First-principles data

## (2×1) phase of Br-covered Si(001), neutral Pb atom on Si's site, cell cross-section 2.36 nm² parallel to the surface
rev-vdW-DF2//r2SCAN+rVV10 results
remark: r2SCAN+rVV10 missed its lab check
layer-9-to-top-layer segregation energy, negative values favour segregation: -0.35 eV
energy change on moving the atom from the ninth to the second layer: -0.22 eV
E(layer 3, between dimer rows) − E(layer 9): -0.23 eV
segregation energy from layer 9 to layer 3 (beneath a dimer row), negative if favorable: 0.01 eV
E(layer 4, between dimer rows) − E(layer 9): -0.23 eV
segregation energy to the 4th atomic layer from the 9th, under a dimer row (negative = energetically favored): 0.15 eV

## Li+Y co-substituted ZnO in the zinc blende structure (cation site fractions: Li 8.33%, Y 8.33%), stress-free, Zn40Li4Y4O48 SQS supercell, one configuration
r2SCAN+rVV10 results
average Bader charge per Zn atom: 1.27 e
average Bader charge per Y atom: 2.13 e
average Bader charge per Li atom: 0.89 e
average Bader charge per O atom: -1.31 e

## rock salt GaN with Li on 4.17% of the cation sites and Hf on 8.33% of the cation sites, stress-free, one quasi-random Ga42Hf4Li2N48 cell
DFT-LDA results
remark: the same calculation in r2SCAN+rVV10 missed its lab check
E − E_wz: 648.4 meV per formula unit

## Ti3SiC2 [P63/mmc], Zn on Ti's site, the lowest of the inequivalent sites
RPBE on r2SCAN geometries results
remark: not checked against measurements
Zn impurity formation energy, referenced to bulk Zn and bulk Ti: 3.62 eV

## zircon-type HfSiO4, Al_Si–H_i, charge +1, spin 1/2, about C1 symmetry, nucleus: O with 1 Si at 1.63 Å and 2 Hf at 2.11 to 2.31 Å, 2.83 Å from the atom with the most spin
DD-PBE0 on HSE06 geometries results
isotropic hyperfine parameter a for ¹⁷O: -3.94 MHz
anisotropic ¹⁷O hyperfine coupling constant b (A∥ = a + 2b): -4.13 MHz
net spin within the atom's Voronoi cell: 0.021 electrons

## wurtzite AlN [P6_3mc, #186], K_Al, μ_i = μ_i(pure element) for every species
HSE06 hybrid DFT results
remark: not checked against measurements
formation energy with the Fermi level at midgap: 8.07 eV
equilibrium charge state for a mid-gap Fermi level: -2 e
formation energy at the VBM for charge state +2: 8.22 eV
formation energy at the VBM for charge state +1: 8.75 eV
formation energy at the VBM for charge state 0: 9.88 eV
formation energy at the VBM for charge state -1: 11.57 eV

## HfO2 on Si(110) with an interfacial SiO2 layer, interstitial H (charge -1; 0.6 Å into the amorphous SiO2 from the SiO2/HfO2 interface nearest the channel's lower face; nearest its centre are H at 0.0 Å, Hf at 2.0 Å and O at 2.2 Å) in a stack
PBEsol on HSE06 geometries results
remark: atoms' shifts narrowly missed their lab check; one small model of the interface
change in initial-state Hf 4f binding energy caused by the defect at one atom 3.6 Å from its centre: -0.08 eV
change in initial-state Si 2p binding energy caused by the defect at one atom 3.6 Å from its centre: -0.42 eV
change in initial-state O 1s binding energy caused by the defect at one atom 3.7 Å from its centre: -0.34 eV

## bare a-InGaZnO4 slab, etch step *In + *OH + HBr(g) → *In-Br + H2O(g) (HBr turning OH into H2O, with its Br going to In; once the site has reacted with 1 HBr), simulation cell with a 1.16 nm² cross-section parallel to the surface
RPBE//r2SCAN+rVV10 results
remark: not checked against measurements; a higher saddle may lie on the way; one patch of a glass that a learned potential made; other bonds change too; the path doesn't form the gaseous product; the reference surface relaxed to a lower form
overall barrier height with desorption, max(E_j − E_i) for state j after state i: 0.87 eV

## the Si vacancy on Mo/Si-terminated C11b MoSi2(110), ideal cut
PBEsol + transition-state theory with r2SCAN vibrations results
remark: the same calculation in r2SCAN missed its lab check on pure metals' adatoms; this ideal face wouldn't be stable in equilibrium; may not be converged with the cell's size
common logarithm of the surface mass-transport product δD (cm³/s) across [-110] in stoichiometric material at 100 °C: -36.9
common logarithm of the surface mass-transport product δD (cm³/s) across [-110] in stoichiometric material at 300 °C: -27.7
common logarithm of the surface mass-transport product δD (cm³/s) across [-110] in stoichiometric material at 400 °C: -25.1

## near-interface V_In in a pseudomorphic In0.5Ga0.5As/InP(001) heterostructure, 6.7 Å from the interface 1 plane, in InP, coordinated to 4 P
HSE06 hybrid DFT results
remark: one site in one model
total spin moment in charge state -3: 0.00 μ_B
d(P–P), shortest across the vacancy in the -3 charge state: 3.67 Å

## hydroxylated monoclinic HfO2(-111), with 2.3 terminal OH, 2.3 bridging OH and 2.3 H2O per nm², N atom (in C6H18N3Sn; bonded to 2 C and Sn, and to Hf of the surface) of the adsorbed product of the step O-H* + Sn(NMe2)4 → O-Sn(NMe2)3* + HNMe2, coverage 0.76 per nm²
r2SCAN ΔSCF on r2SCAN+rVV10 geometries results
remark: its lab check passed, but had no case like this; the product may have lower forms
E_B(N 1s) (adsorbate-free surface E_vac = 0, calibrated to one experimental line): 403.03 eV

## a-In–Ga–Zn–O with cation ratio In:Ga:Zn = 1:1:4, O atom (neighbours Ga at 1.93 Å (which has 5 O), Zn at 2.02 Å (5 O), Ga at 2.05 Å (5 O), In at 2.20 Å (5 O); 2.44 Å from the defect) at interstitial H (charge -1; as H on metal; nearest metals Zn at 1.8 Å, Ga at 1.8 Å, Zn at 2.2 Å, Zn at 2.5 Å and Zn at 2.7 Å)
LAK ΔSCF on r2SCAN geometries results
remark: not checked against measurements; a learned potential made the glass; usually not the lowest form at this charge; without the cell's charged background, about 0.2 eV higher per unit of positive charge
XPS chemical shift ΔE_b of the O 1s level relative to its mean in the defect-free film: -0.50 eV